DFT results

Q: What does DFT (r2SCAN) give for a (110)-oriented Y5RuCu4 surface in P4/mmm (7.2 Å thick film)?
A: The WF is 3.36 eV.